crystal & space group & functional & result \\
\hline
NaVMoO6 & Cm, no. 8 & DFT (r2SCAN) & average volume per atom 12.9 Å³ per atom \\
Ce2ZrO6 & P-3m1, no. 164 & DFT (r2SCAN) & crystal density 6.85 g/cc; decomposition energy ΔEd (compound minus competing phases) 46 meV atom⁻¹; cohesive energy 7.09 eV/atom \\
V5Si3N & P63/mcm, no. 193 & DFT (r2SCAN) & crystal density 5.52 g/cc; decomposition energy ΔEd (compound minus competing phases) -12 meV atom⁻¹; cohesive energy 5.46 eV/atom; electronic density of states at the Fermi level N(EF) 0.65 per eV per atom \\
chalcopyrite MgSiP2 & I-42d & DFT (r2SCAN) & net spin moment 0.00 μB/atom \\